Task: estimate the optB88-vdW on rev-vdW-DF2 geometries result for an ordered monolayer of the amine C4H11N (R-NH2 → RNH2*, R = butyl) on bare (111)-oriented copper surface (molecules packed at 5.21 per nm², 2 to a cell) (remark: not checked against measurements; not every molecule is bonded to the surface).
Answer: monolayer formation energy per molecule from the uncoated substrate and the vapor (negative values favorable) -1.01 eV